First-principles data

Q: What does rev-vdW-DF2 give for CaBaP2As2 (P-1) (remark: doubtful: it includes the strain energy of another functional's geometry)?
A: The formation energy referenced to the P21/m phases of BaPAs and CaPAs is 46.60 meV/atom.